Within PBEsol, tetragonal NbW₈ (I4/mmm) is found to have a bulk modulus of 306 GPa.

Within MS0, the point defect Sc_Hf in cubic HfTaAl₄ (F4̄3m) (1 in every 4 substituted) is found to have a reflectance at 589 nm of 56.58 %, a refractive index at 589 nm of 4.159, an extinction coefficient at 589 nm of 3.420, a refractive index at 193 nm of 1.389 and an extinction coefficient at 193 nm of 2.738.